DFT results

## Zn₅MgO₆ (space group No. 8), (001) plane strained biaxially by +2.4%
GGA-PBE results
directionally averaged hole effective mass (harmonic mean): 0.569 mₑ
E(ε) − E(0): 8.668 meV per atom
average in-plane stress (σxx + σyy)/2 (tensile > 0): 4.635 GPa

## GaInNSb (space group No. 8)
HSE results
calculated band gap: 0.00 eV

## Al₃Rh₂Pt (space group No. 65)
PET-OMAD-S (machine-learned potential) results
Hill shear modulus: 87.36 GPa
Hill-averaged Young's modulus: 227.5 GPa
νH: 0.302
polycrystalline P-wave velocity: 5.587 km/s
transverse sound velocity vt of the polycrystalline aggregate: 2.975 km/s
Debye temperature derived from elastic moduli: 415.5 K

## MoWO₅ (space group No. 107)
optB88-vdW results
mean atomic volume: 17.9 Å^3/atom

## metallic silver (space group No. 139)
r²SCAN results
density of states N(E) averaged over approximately EF ± 0.2 eV: 0.267 states/eV per atom
average electron speed at the Fermi level: 14.65 10⁵ m/s

## AlGa (space group No. 221)
LAK results
formation energy from the elements: 0.21 eV/atom

## Zn₃CaO₄ (space group No. 160), uniaxial [112̄0] strain of -1.2%
r²SCAN results
calculated lowest direct bandgap: 1.454 eV

## LaAuCoGe2 (space group I-4m2)
PET-OMat-S (machine-learned potential) results
mean atomic volume: 19.4 Å^3/atom